Calculated properties

formula & symmetry & system & functional & quadrupole coupling eQVzz/h of ⁶⁹Ga [MHz] & net spin on the atom (in its Voronoi cell) [electrons] \\
\hline
GaN & - & substitutional Ca on the Ga site paired with H at an interstitial site (Ca_Ga–H_i), charge +1, spin 1/2, about C1 symmetry, nucleus: Ga with 4 N at 1.93 to 1.96 Å, 1.96 Å from the atom with the most spin & DD-PBE0 on HSE06 geometries & 20.7 & -0.007 \\
beta-Ga2O3 & C2/m & substitutional Li on the Ga site paired with H at an interstitial site (Li_Ga–H_i), charge +1, spin 1, on the Ga site with 4 O at a mean 1.84 Å, about Cs symmetry, nucleus: Ga with 4 O at 1.83 to 1.86 Å, 3.26 Å from the atom with the most spin, mean of 2 alike & PBEsol on HSE06 geometries & 17.6 & -0.001 \\